DFT results

Within r2SCAN+rVV10, the band of the Ge-Si stretch of SiH bonded to two Cl and Ge (mixed with the motion of the slab's own bonds; one mode per cell) at the reacting site after the step SiH2Cl2(g) → SiHCl2* + H* (at the two atoms of one dimer (bare Si and bare Ge)) on clean Si(001)-2×1 (2.4 nm² cell) (remark: the product may have lower forms) is found to have an average interatomic distance in the bonds that stretch of 2.358 Å, a Cartesian harmonic force constant k coupling the two atoms along their bond of 9.2 eV/Å² and a participation of the named motion in the band of 53 %.
The band of the O-H stretch of weakly hydrogen-bonded OH bonded to Si (one mode per cell) at the reacting site after the step O-H* + SiMe2(NMe2)2 → O-SiMe(NMe2)2* + CH4 on hydroxylated α-cristobalite SiO2(101) (single silanols, 4.9 OH/nm²) (1.6 nm² cell) was studied in PBEsol (remark: the product may have lower forms), where its average interatomic distance in the bonds that stretch equals 0.980 Å.